First-principles data

bare TiN(100) surface, ZrCl4 adsorbed on a full inhibitor layer of aniline (bound by aniline → C6H6N* + ½ H2; 4.5 per nm²), less one molecule per cell,, lateral cell area 1.78 nm², under 10 Pa of gas by transition-state theory on r²SCAN+rVV10 (remark: not checked against measurements; its electronic state is in doubt; with estimated vibrations) -> log10 of the equilibrium fractional coverage by the intact molecule, ignoring reactions (250 °C) -0.2
a-HfO<sub>2</sub> with a surface OH coverage of 6.7 per nm², reaction MoOCl4 → MoOCl3* + Cl*, lateral cell area 1.19 nm², under 10 Pa of gas by transition-state theory on ωB97M-V//r²SCAN+rVV10 (remark: r2SCAN+rVV10 missed its lab check on sticking probabilities; a lower path may exist; a proton moves first, over the path's highest saddle; one patch of a glass that a learned potential made; other bonds change too) -> log10 of the reverse rate constant in s⁻¹ (250 °C) 5.0
clean tungsten (110) surface, reaction [C4H9S]* + Hf(OiPr)4 → OiPr* + [C4H9S]Hf(OiPr)3 (Hf(OiPr)4 = tetraisopropoxohafnium) at a full inhibitor layer of butanethiol (bound by BuSH → C4H9S* + ½ H2; 6.1 per nm²), less one molecule per cell,, simulation cell cross-section 1.48 nm² by r²SCAN+rVV10 (remark: not checked against measurements; from a constrained structure, not a true saddle; the reference layer relaxed to a lower form) -> transition-state energy (relative to the separated reactants) 6.02 eV, activation barrier (from the adsorbed state) 6.77 eV
clean platinum (111) surface, MoO2Cl2 adsorbed on a full inhibitor layer of butanal (bound by butanal → C4H7O* + ½ H2; 5.4 per nm²), less one molecule per cell,, lateral cell area 1.67 nm², under 10 Pa of gas by transition-state theory on r²SCAN+rVV10 (remark: not checked against measurements; it binds more strongly between the inhibitors; rates may be too high at low temperature; the reference layer relaxed to a lower form; with estimated vibrations) -> log10 of the equilibrium fractional coverage by the intact molecule, ignoring reactions (400 °C) -8.5
methyl-terminated amorphous SiO<sub>2</sub> with residual OH (2.8 Si-CH<sub>3</sub> and 1.4 OH per nm²), a model of SiOCH, reaction CoCp(CO)2 → Co(C5H5)(CO)* + CO (CoCp(CO)2 = dicarbonyl(cyclopentadienyl)cobalt) at a full inhibitor layer of acetic acid (bound by AcOH + OH* → C2H3O2* + H2O; 0.7 per nm²), simulation cell cross-section 1.45 nm² by ωB97M-V//r²SCAN+rVV10 (remark: not checked against measurements; one patch of a glass that a learned potential made; the slab may have a lower form) -> reaction energy (from the separated reactants to the adsorbed products) 0.72 eV, reaction energy (from the separated reactants to the separated products) 0.97 eV
amorphous Si3N4 with 4.3 NH2 and 4.3 NH per nm², reaction N-H* + Hf(NMe2)4 → N-Hf(NMe2)3* + HNMe2 (Hf(NMe2)4 = tetrakis(dimethylamido)hafnium) at a full inhibitor layer of benzoic acid (bound by PhCOOH + NH2* → C7H5O2* + NH3; 4.3 per nm²), 1.16 nm² cell, gas at 10 Pa by transition-state theory on optB88-vdW//r²SCAN+rVV10 (remark: not checked against measurements; from a constrained structure, not a true saddle; its edge-sharing tetrahedra may be unusually reactive; one patch of a glass that a learned potential made; the slab has a lower form; with estimated vibrations) -> Arrhenius activation energy of the reaction from the adsorbed state (250 °C) 8.33 eV, log10 of the rate constant of the reaction from the adsorbed state in s⁻¹ (250 °C) -71.7, log10 of the reaction probability per collision (250 °C) -82.2
bare Ru(0001), reaction [C2H3O2]* + HfI4 → I* + [C2H3O2]HfI3* at a full inhibitor layer of acetic acid (bound by AcOH → C2H3O2* + ½ H2; 7.6 per nm²), less one molecule per cell,, 1.57 nm² cell, gas at 10 Pa by transition-state theory on r²SCAN+rVV10 (remark: not checked against measurements; a higher saddle may lie on the way; from a constrained structure, not a true saddle; the top may be a constrained point on the way into the layer; with estimated vibrations) -> log10 of the prefactor of the reaction from the adsorbed state in s⁻¹ (250 °C) 12.4
clean copper (111) surface, reaction [C4H7O2]* + Hf(NMe2)4 → NMe2* + [C4H7O2]Hf(NMe2)3* (Hf(NMe2)4 = tetrakis(dimethylamido)hafnium) at a full inhibitor layer of butanoic acid (bound by nPrCOOH → C4H7O2* + ½ H2; 6.1 per nm²), less one molecule per cell,, simulation cell cross-section 1.48 nm² by r²SCAN+rVV10 -> reacting Hf-O distance at the transition state 2.11 Å, reacting Hf-N distance at the transition state 2.98 Å, reacting N-Cu distance at the transition state 2.05 Å
Mo(110)-(2×1)-O (0.5 ML, threefold hollow sites), tricarbonyl(trimethylenemethane)ruthenium adsorbed, lateral cell area 1.12 nm², under 10 Pa of gas by transition-state theory on optB88-vdW//r²SCAN+rVV10 (remark: not checked against measurements; a lower, reacted state exists) -> log10 of the equilibrium fractional coverage by the intact molecule, ignoring reactions (250 °C) -8.4
a-Al<sub>2</sub>O<sub>3</sub> with a surface OH coverage of 7.2 per nm², reaction O-H* + MoO2Cl2 → O-MoO2Cl* + HCl at a full inhibitor layer of acetylacetone (enol) (bound by Hacac + OH* → C5H7O2* + H2O; 3.6 per nm²), less one molecule per cell,, lateral cell area 1.11 nm², under 10 Pa of gas by transition-state theory on r²SCAN+rVV10 (remark: not checked against measurements; from a constrained structure, not a true saddle; one patch of a glass that a learned potential made; the slab has a lower form; the top may be a constrained point on the way into the layer; with estimated vibrations) -> log10 of the net rate per site in s⁻¹, ignoring competing reactions (250 °C) -0.1, log10 of the net rate per site in s⁻¹, ignoring competing reactions (400 °C) -0.3, log10 of the net rate per site in s⁻¹, ignoring competing reactions (550 °C) -0.5
hydroxylated hexagonal La<sub>2</sub>O<sub>3</sub>(0001) (10.0 OH/nm²), reaction MoCl5 → MoCl4* + Cl* at a full inhibitor layer of aniline (bound by aniline + OH* → C6H6N* + H2O; 3.3 per nm²), less one molecule per cell,, lateral cell area 1.20 nm², under 10 Pa of gas by transition-state theory on r²SCAN+rVV10 (remark: not checked against measurements; a product has no bond to the surface, and might desorb; a surface atom is drawn up, over an unknown barrier; from a constrained structure, not a true saddle; other bonds change too; the adsorbed precursor is ionized, so this holds only at about one per cell; the slab has a lower form; the surface has many forms, and lower ones may exist; with estimated vibrations) -> log10 of the net rate per site in s⁻¹, ignoring competing reactions (250 °C) 4.1, log10 of the net rate per site in s⁻¹, ignoring competing reactions (400 °C) 4.1, log10 of the net rate per site in s⁻¹, ignoring competing reactions (550 °C) 4.0
amorphous RuO<sub>2</sub> film on Ru(0001) bearing 3.8 OH/nm² (model of the native oxide on Ru), 3-hexyne adsorbed, simulation cell cross-section 1.57 nm² by RPBE//r²SCAN+rVV10 (remark: not checked against measurements; its electronic state is in doubt; one patch of a glass that a learned potential made) -> molecular adsorption energy (negative if bound) 0.68 eV
Cu native-oxide surrogate, Cu<sub>2</sub>O(100) with 5.6 bridging OH per square nanometer, reaction O-[C6H11]* + HfCl4 → O-HfCl3* + [C6H11]Cl at a full inhibitor layer of 3-hexyne (bound by hexyne + H* → C6H11*; 2.8 per nm²), lateral cell area 1.43 nm², under 10 Pa of gas by transition-state theory on rev-vdW-DF2//r²SCAN+rVV10 (remark: not checked against measurements; a higher saddle may lie on the way; an unconfirmed saddle; other bonds change too; the separated products may be too high; with estimated vibrations) -> log10 of the net rate per site in s⁻¹, ignoring competing reactions (150 °C) -26.4, log10 of the net rate per site in s⁻¹, ignoring competing reactions (250 °C) -21.6, log10 of the net rate per site in s⁻¹, ignoring competing reactions (350 °C) -18.3